Computed values

hybrid DFT (HSE06) predicts that Ga2HgS2Se2 (P1) (remark: doubtful: it includes the strain energy of another functional's geometry) has an E_form of -0.63 eV atom⁻¹.

rev-vdW-DF2 predicts that Pt2MoSe5Te (Cm) has an E_form of -0.28 eV atom⁻¹.

rVV10 predicts that BaGe3Te4 (Pm) has an E_form of -0.49 eV atom⁻¹.

r2SCAN+D3(BJ)+SOC gives C5H7F2N5 (Pnma) an E_form of -0.46 eV atom⁻¹.